Relaxed structures from a DFT study of an ordered monolayer of the thiol C6HF5S (R-SH → RS* + ½ H2, R = pentafluorophenyl) on bare Mo(110)

They can include metastable forms, forms that only their symmetry keeps from distorting, and reference structures, such as a clean host or a free molecule. Many lattices were held, and may come from another functional. Learned potentials proposed many of the starting structures, and made any amorphous part.

A slab (12 C, 10 F, 28 Mo and 2 S atoms), relaxed in rev-vdW-DF2 with the first 14 atoms held:
52
Lattice="-9.076 2.5671 0 -0.9076 -5.1342 0 0 0 30" pbc="T T F"
Mo -2.723 -3.851 1
Mo -9.076 -1.284 1
Mo -6.353 -1.284 1
Mo -3.63 -1.284 1
Mo -0.908 -1.284 1
Mo -7.261 1.283 1
Mo -4.538 1.284 1
Mo -7.261 -2.567 3.223
Mo -4.538 -2.567 3.223
Mo -1.815 -2.567 3.223
Mo -8.168 0 3.223
Mo -5.446 0 3.223
Mo -2.723 0 3.223
Mo 0 0 3.223
Mo -9.089 -1.295 5.438
Mo -3.639 -1.303 5.448
Mo -0.892 -1.269 5.434
Mo -2.728 -3.854 5.455
Mo -6.347 -1.266 5.452
Mo -7.256 1.286 5.46
Mo -4.538 1.284 5.479
Mo -7.264 -2.565 7.631
Mo -1.787 -2.553 7.605
Mo -8.195 -0.011 7.619
Mo -2.724 0 7.623
Mo -0.001 0 7.603
Mo -4.576 -2.525 7.666
Mo -5.407 -0.036 7.662
S -3.062 -3.545 9.397
S -6.907 0.965 9.418
C -2.906 -3.399 11.179
F -3.84 -1.199 11.212
F -8.528 -0.952 11.174
C -6.813 0.716 11.196
F -0.959 -0.414 11.274
F -6.041 -2.743 11.371
C -2.327 -4.439 11.911
C -3.31 -2.257 11.873
C -7.651 -0.18 11.863
C -5.939 1.481 11.971
C -7.609 -0.315 13.248
C -2.19 -4.371 13.292
C -3.186 -2.173 13.255
C -5.878 1.355 13.354
F -8.425 -1.192 13.876
F -3.625 -1.076 13.915
C -2.625 -3.232 13.97
F -0.737 -0.266 13.977
C -6.719 0.451 13.999
F -5.936 -3.017 14.078
F -2.505 -3.155 15.304
F -6.678 0.323 15.334

A slab (12 C, 10 F, 28 Mo and 2 S atoms), relaxed in rev-vdW-DF2 with the first 14 atoms held:
52
Lattice="-9.076 2.5671 0 -0.9076 -5.1342 0 0 0 30" pbc="T T F"
Mo -2.723 -3.851 1
Mo -9.076 -1.284 1
Mo -6.353 -1.284 1
Mo -3.63 -1.284 1
Mo -0.908 -1.284 1
Mo -7.261 1.283 1
Mo -4.538 1.284 1
Mo -7.261 -2.567 3.223
Mo -4.538 -2.567 3.223
Mo -1.815 -2.567 3.223
Mo -8.168 0 3.223
Mo -5.446 0 3.223
Mo -2.723 0 3.223
Mo 0 0 3.223
Mo -9.087 -1.294 5.44
Mo -3.64 -1.305 5.446
Mo -0.892 -1.267 5.434
Mo -2.727 -3.854 5.453
Mo -6.347 -1.267 5.454
Mo -7.258 1.287 5.462
Mo -4.538 1.284 5.479
Mo -7.263 -2.565 7.632
Mo -1.785 -2.553 7.6
Mo -8.191 -0.009 7.62
Mo -2.727 -0.004 7.619
Mo -0.003 0.001 7.61
Mo -4.573 -2.526 7.668
Mo -5.41 -0.034 7.662
S -3.038 -3.567 9.392
S -6.902 0.962 9.424
C -2.823 -3.468 11.171
F -8.463 -1.004 11.177
F -0.873 -0.484 11.183
C -6.745 0.661 11.19
F -3.751 -1.269 11.285
F -5.959 -2.811 11.357
C -2.222 -4.525 11.859
C -3.202 -2.342 11.905
C -7.561 -0.255 11.858
C -5.841 1.398 11.957
C -2.04 -4.489 13.236
C -7.47 -0.434 13.235
C -3.032 -2.289 13.283
C -5.732 1.23 13.332
F -8.264 -1.331 13.863
F -0.565 -0.399 13.879
C -2.45 -3.365 13.955
F -3.444 -1.205 13.98
C -6.552 0.306 13.978
F -5.767 -3.163 14.05
F -2.286 -3.319 15.286
F -6.464 0.134 15.306

A slab (12 C, 10 F, 28 Mo and 2 S atoms), relaxed in rev-vdW-DF2 with the first 14 atoms held:
52
Lattice="0 7.7012 0 -6.3532 2.5671 0 0 0 30" pbc="T T F"
Mo -1.815 1.284 1
Mo -5.446 3.851 1
Mo -2.723 3.851 1
Mo 0 3.851 1
Mo -3.63 6.418 1
Mo -0.908 6.418 1
Mo -4.538 8.985 1
Mo 0 0 3.223
Mo -3.63 2.567 3.223
Mo -0.908 2.567 3.223
Mo -4.538 5.134 3.223
Mo -1.815 5.134 3.223
Mo -5.446 7.701 3.223
Mo -2.723 7.701 3.223
Mo -0.006 3.827 5.434
Mo -2.706 3.853 5.433
Mo -0.902 6.442 5.434
Mo -4.555 8.982 5.433
Mo -1.844 1.286 5.487
Mo -5.417 3.848 5.487
Mo -3.63 6.418 5.457
Mo -4.573 5.176 7.624
Mo -1.85 5.163 7.568
Mo -5.41 7.673 7.567
Mo -2.687 7.659 7.624
Mo -0.069 0.044 7.661
Mo -0.839 2.523 7.662
Mo -3.632 2.566 7.744
S -2.146 3.604 9.402
S -5.118 9.234 9.403
F -1.994 1.062 11.083
F -5.278 4.097 11.052
C -2.078 3.448 11.183
C -5.211 9.412 11.18
F -2.178 5.823 11.432
F -5.134 7.04 11.459
C -2.015 2.202 11.815
C -5.275 2.965 11.797
C -2.113 4.592 11.989
C -5.198 8.278 12.001
C -1.989 2.094 13.201
C -5.322 3.089 13.181
C -2.076 4.502 13.379
C -5.256 8.385 13.389
F -1.948 0.88 13.794
F -5.363 4.31 13.759
C -2.013 3.247 13.988
C -5.32 9.647 13.982
F -2.1 5.616 14.137
F -5.254 7.28 14.16
F -1.985 3.148 15.326
F -5.369 9.763 15.318

A slab (12 C, 10 F, 32 Mo and 2 S atoms), relaxed in rev-vdW-DF2 with the first 16 atoms held:
56
Lattice="-7.2608 5.1342 0 -3.6304 -5.1342 0 0 0 30" pbc="T T F"
Mo -2.723 -3.851 1
Mo -6.353 -1.284 1
Mo -3.63 -1.284 1
Mo -0.908 -1.284 1
Mo -7.261 1.284 1
Mo -4.538 1.284 1
Mo -1.815 1.284 1
Mo -5.446 3.851 1
Mo -4.538 -2.567 3.223
Mo -1.815 -2.567 3.223
Mo -8.168 0 3.223
Mo -5.446 0 3.223
Mo -2.723 0 3.223
Mo 0 0 3.223
Mo -6.353 2.567 3.223
Mo -3.63 2.567 3.223
Mo -9.971 1.273 5.419
Mo -4.524 1.275 5.419
Mo -5.442 -3.849 5.486
Mo -6.358 -1.281 5.454
Mo -3.63 -1.286 5.483
Mo -0.912 -1.28 5.454
Mo -7.259 1.284 5.483
Mo -5.446 3.847 5.486
Mo -7.242 -2.575 7.649
Mo -4.493 -2.594 7.583
Mo -5.424 -0.008 7.64
Mo -9.062 2.549 7.64
Mo -6.313 2.535 7.583
Mo -7.247 5.118 7.649
Mo -8.236 0.044 7.652
Mo -2.786 0.05 7.653
S -6.8 -0.951 9.435
S -1.369 -0.973 9.435
F -3.989 -1.699 10.878
F -6.986 1.762 10.879
C -7.355 -0.591 11.115
C -1.893 -0.567 11.114
F -3.451 -4.583 11.513
F -4.088 2.216 11.515
C -3.122 -0.979 11.636
C -7.376 0.705 11.636
C -7.754 -1.635 11.954
C -1.042 0.157 11.953
C -3.508 -0.654 12.932
C -7.81 0.962 12.932
C -8.179 -1.402 13.259
C -1.403 0.481 13.257
F -4.721 -1.029 13.398
F -7.859 2.23 13.398
C -2.646 0.078 13.749
C -8.213 -0.095 13.75
F -4.185 -3.964 14.049
F -4.914 2.703 14.052
F -8.628 0.143 15.005
F -3.008 0.389 15.004

A slab (12 C, 10 F, 32 Mo and 2 S atoms), relaxed in rev-vdW-DF2 with the first 16 atoms held:
56
Lattice="-7.2608 5.1342 0 -3.6304 -5.1342 0 0 0 30" pbc="T T F"
Mo -2.723 -3.851 1
Mo -6.353 -1.284 1
Mo -3.63 -1.284 1
Mo -0.908 -1.284 1
Mo -7.261 1.284 1
Mo -4.538 1.284 1
Mo -1.815 1.284 1
Mo -5.446 3.851 1
Mo -4.538 -2.567 3.223
Mo -1.815 -2.567 3.223
Mo -8.168 0 3.223
Mo -5.446 0 3.223
Mo -2.723 0 3.223
Mo 0 0 3.223
Mo -6.353 2.567 3.223
Mo -3.63 2.567 3.223
Mo -9.971 1.273 5.419
Mo -4.524 1.276 5.419
Mo -5.442 -3.849 5.485
Mo -6.358 -1.28 5.454
Mo -3.63 -1.285 5.482
Mo -0.912 -1.279 5.455
Mo -7.259 1.284 5.482
Mo -5.446 3.847 5.486
Mo -4.495 -2.594 7.581
Mo -5.423 -0.007 7.639
Mo -9.064 2.547 7.64
Mo -6.314 2.534 7.582
Mo -7.248 5.116 7.648
Mo -7.242 -2.574 7.65
Mo -8.235 0.043 7.652
Mo -2.787 0.05 7.652
S -1.37 -0.968 9.434
S -6.795 -0.947 9.436
F -3.986 -1.663 10.905
F -6.963 1.785 10.852
C -7.355 -0.563 11.109
C -1.888 -0.529 11.106
F -3.444 -4.536 11.47
F -4.105 2.252 11.533
C -3.115 -0.927 11.642
C -7.368 0.738 11.617
C -1.033 0.215 11.924
C -7.765 -1.594 11.958
C -3.497 -0.571 12.931
C -7.807 1.013 12.907
C -1.39 0.572 13.22
C -8.197 -1.343 13.257
F -4.708 -0.932 13.41
F -7.848 2.286 13.36
C -8.223 -0.032 13.734
C -2.63 0.178 13.728
F -4.17 -3.851 13.99
F -4.946 2.772 14.057
F -8.642 0.223 14.984
F -2.986 0.52 14.977

A slab (12 C, 10 F, 32 Mo and 2 S atoms), relaxed in rev-vdW-DF2 with the first 16 atoms held:
56
Lattice="1.8152 10.2683 0 -5.4456 0 0 0 0 30" pbc="T T F"
Mo -4.538 1.283 1
Mo -1.815 1.283 1
Mo -2.723 3.851 1
Mo 0 3.851 1
Mo -3.63 6.418 1
Mo -0.908 6.418 1
Mo -1.815 8.985 1
Mo 0.908 8.985 1
Mo -2.723 0 3.223
Mo 0 0 3.223
Mo -3.63 2.567 3.223
Mo -0.908 2.567 3.223
Mo -1.815 5.134 3.223
Mo 0.908 5.134 3.223
Mo -2.723 7.701 3.223
Mo 0 7.701 3.223
Mo 0.016 3.842 5.424
Mo -1.795 8.976 5.41
Mo -4.541 1.285 5.48
Mo -1.819 1.29 5.459
Mo -2.721 3.85 5.484
Mo -3.64 6.422 5.462
Mo -0.911 6.42 5.483
Mo 0.912 8.981 5.479
Mo -1.765 5.099 7.589
Mo -2.711 7.684 7.635
Mo -3.582 10.237 7.586
Mo -0.895 10.257 7.629
Mo -3.688 2.604 7.662
Mo -0.886 2.55 7.651
Mo -4.531 5.124 7.652
Mo -0.073 7.75 7.683
S -2.257 1.573 9.436
S -4.06 6.788 9.437
F -4.725 0.517 10.946
F -0.699 8.58 10.88
C -2.834 1.982 11.094
C -4.144 7.296 11.166
F -0.968 3.437 11.401
F -2.137 6.079 11.579
C -3.967 1.392 11.659
C 0.324 8.157 11.667
C -2.098 2.867 11.888
C -3.121 6.897 12.03
C -4.362 1.682 12.959
C 0.366 8.616 12.979
C -2.476 3.168 13.192
C -3.063 7.34 13.347
F -0.585 9.459 13.439
F -0.026 1.11 13.48
C -3.618 2.575 13.731
C 1.397 8.207 13.824
F -1.733 4.003 13.946
F -2.058 6.956 14.16
F -3.996 2.854 14.989
F 1.444 8.647 15.091

A slab (32 Mo atoms), relaxed in rev-vdW-DF2 with the first 16 atoms held:
32
Lattice="1.8152 10.2683 0 -5.4456 0 0 0 0 30" pbc="T T F"
Mo -4.538 1.283 1
Mo -1.815 1.283 1
Mo -2.723 3.851 1
Mo 0 3.851 1
Mo -3.63 6.418 1
Mo -0.908 6.418 1
Mo -1.815 8.985 1
Mo 0.908 8.985 1
Mo -2.723 0 3.223
Mo 0 0 3.223
Mo -3.63 2.567 3.223
Mo -0.908 2.567 3.223
Mo -1.815 5.134 3.223
Mo 0.908 5.134 3.223
Mo -2.723 7.701 3.223
Mo 0 7.701 3.223
Mo -4.538 1.283 5.464
Mo -1.814 1.285 5.464
Mo -2.722 3.851 5.464
Mo 0.001 3.852 5.465
Mo -3.63 6.418 5.463
Mo -0.909 6.418 5.464
Mo -1.813 8.987 5.465
Mo 0.909 8.985 5.465
Mo -3.632 2.566 7.606
Mo -0.907 2.565 7.607
Mo -4.536 5.134 7.607
Mo -1.817 5.135 7.608
Mo -2.721 7.702 7.608
Mo -0.001 7.701 7.607
Mo -0.905 10.267 7.608
Mo 1.813 10.267 7.609

A slab (6 C, 5 F, 20 Mo and 1 S atoms), relaxed in rev-vdW-DF2 with the first 10 atoms held:
32
Lattice="-6.3532 2.5671 0 -0.9076 -5.1342 0 0 0 30" pbc="T T F"
Mo -2.723 -3.851 1
Mo -6.353 -1.284 1
Mo -3.63 -1.284 1
Mo -0.908 -1.284 1
Mo -4.538 1.284 1
Mo -4.538 -2.567 3.223
Mo -1.815 -2.567 3.223
Mo -5.446 0 3.223
Mo -2.723 0 3.223
Mo 0 0 3.223
Mo -0.907 -1.302 5.448
Mo -4.527 1.293 5.435
Mo -2.72 -3.859 5.466
Mo -6.355 -1.281 5.456
Mo -3.633 -1.275 5.461
Mo -4.485 -2.601 7.591
Mo -1.855 -2.542 7.622
Mo -5.431 0.005 7.638
Mo -2.745 0.008 7.607
Mo -6.323 2.552 7.59
S -6.82 -1.026 9.448
F -2.249 0.441 10.509
C -1.451 -3.037 10.865
C -2.657 -3.645 11.228
F -6.179 1.195 11.383
C -0.98 -2.01 11.688
C -3.381 -3.237 12.342
F -3.621 1.274 12.678
C -1.68 -1.596 12.816
C -2.891 -2.205 13.143
F -1.201 -0.597 13.589
F -3.573 -1.814 14.233

A slab (6 C, 5 F, 20 Mo and 1 S atoms), relaxed in rev-vdW-DF2 with the first 10 atoms held:
32
Lattice="-6.3532 2.5671 0 -0.9076 -5.1342 0 0 0 30" pbc="T T F"
Mo -2.723 -3.851 1
Mo -6.353 -1.284 1
Mo -3.63 -1.284 1
Mo -0.908 -1.284 1
Mo -4.538 1.284 1
Mo -4.538 -2.567 3.223
Mo -1.815 -2.567 3.223
Mo -5.446 0 3.223
Mo -2.723 0 3.223
Mo 0 0 3.223
Mo -0.919 -1.293 5.436
Mo -4.541 1.301 5.449
Mo -2.722 -3.859 5.461
Mo -6.353 -1.286 5.457
Mo -3.633 -1.277 5.465
Mo -4.499 -2.59 7.623
Mo -1.871 -2.533 7.594
Mo -5.478 0.01 7.591
Mo -2.702 -0.007 7.606
Mo -0.017 -0.003 7.638
S -5.884 -1.55 9.45
F -3.205 -0.445 10.531
C -4.913 -2.099 10.88
C -3.713 -1.487 11.252
F -5.637 1.374 11.393
C -5.394 -3.12 11.705
C -3.001 -1.886 12.378
F -1.857 -1.26 12.721
C -4.708 -3.523 12.846
C -3.5 -2.912 13.182
F -4.291 0.622 13.624
F -2.832 -3.291 14.284

A slab (6 C, 5 F, 20 Mo and 1 S atoms), relaxed in rev-vdW-DF2 with the first 10 atoms held:
32
Lattice="-6.3532 2.5671 0 -0.9076 -5.1342 0 0 0 30" pbc="T T F"
Mo -2.723 -3.851 1
Mo -6.353 -1.284 1
Mo -3.63 -1.284 1
Mo -0.908 -1.284 1
Mo -4.538 1.284 1
Mo -4.538 -2.567 3.223
Mo -1.815 -2.567 3.223
Mo -5.446 0 3.223
Mo -2.723 0 3.223
Mo 0 0 3.223
Mo -0.906 -1.307 5.44
Mo -4.522 1.3 5.431
Mo -2.723 -3.861 5.466
Mo -6.357 -1.279 5.453
Mo -3.631 -1.278 5.462
Mo -4.475 -2.611 7.61
Mo -5.419 0.005 7.626
Mo -2.741 -0.004 7.602
Mo -6.326 2.556 7.583
Mo -1.872 -2.539 7.652
S -6.817 -0.997 9.402
F -1.951 -1.322 10.9
C -0.888 -3.451 11.147
F -6.198 -2.994 11.538
C -1.597 -2.373 11.683
C -6.888 -1.926 12.009
C -1.96 -2.338 13.025
C -0.887 -4.477 13.354
F -2.647 -1.287 13.523
C -1.605 -3.394 13.865
F -5.996 2.198 14.164
F -1.949 -3.367 15.163

A slab (6 C, 5 F, 20 Mo and 1 S atoms), relaxed in rev-vdW-DF2 with the first 10 atoms held:
32
Lattice="-6.3532 2.5671 0 -0.9076 -5.1342 0 0 0 30" pbc="T T F"
Mo -2.723 -3.851 1
Mo -6.353 -1.284 1
Mo -3.63 -1.284 1
Mo -0.908 -1.284 1
Mo -4.538 1.284 1
Mo -4.538 -2.567 3.223
Mo -1.815 -2.567 3.223
Mo -5.446 0 3.223
Mo -2.723 0 3.223
Mo 0 0 3.223
Mo -2.726 -3.833 5.427
Mo -0.927 -1.274 5.449
Mo -6.366 -1.292 5.451
Mo -3.647 -1.258 5.478
Mo -4.522 1.304 5.451
Mo -1.829 -2.579 7.595
Mo -5.568 0.029 7.599
Mo -0.104 0.029 7.637
Mo -4.51 -2.571 7.668
Mo -2.704 -0.104 7.723
F -4.098 0.843 9.023
S -5.845 -1.45 9.47
C -2.891 -1.464 9.503
C -4.147 -1.987 10.007
F -0.612 -1.021 10.218
C -1.775 -1.757 10.321
C -4.172 -2.842 11.122
C -1.804 -2.606 11.426
F -5.337 -3.34 11.587
C -3.011 -3.197 11.797
F -0.708 -2.81 12.18
F -3.055 -4.045 12.84
